Simulation summary

At the GGA-PBEsol level, tetragonal barium metatitanate (ε_biax = -1% in the (001) plane) shows a strain energy of 2.553 meV/atom and a mean biaxial stress (tension positive) of -3.078 GPa.
At the HSEsol level, a 2D form of HfS2 (hafnium(IV) sulfide) shows an electron affinity χ of 4.97 eV.